Formula  Space group  Method  Undoped Seebeck coefficient (900 K) [μV/K]
ordered Mg₀.₂₅Cd₀.₅Zn₀.₂₅Te  No. 82  r2SCAN + SOC  -539